With ωB97M-V/SMD//B3LYP-D4, we obtain for the second transition state in the aqueous cleavage of the Si-H bond of Si-H on the dimer of a nine-atom cage cut from Si(100) and capped with H (a cluster model of silicon) by OH⁻ with N(CH3)4⁺ (3 further explicit waters, etchant at 1 mol/L, its parts already together, associative path; at this point: Si-H breaks and H transfer) a Wiberg bond index of the Si–H bond to the leaving group of 0.17, an intrinsic atomic orbital (IAO) charge on the Si center of 0.57 e and a net atomic charge of the leaving H from IAO population analysis of -0.35 e.